DFT results

Si22C22O33H66 supercell representing low-k OSG (SiCOH) with one terminal methyl per Si, reaction Si-O + HF → Si-F + H-O of one molecule with one Si-O bond, at the bond with the lowest TS energy found / r²SCAN+rVV10 (remark: barely checked against measurements; the glass is a bond-switching model; probably about 0.2 eV too low, to judge by coupled cluster on molecules; a higher saddle may lie on the way) / E_a (from the molecule's lowest state next to the bond) 1.11 eV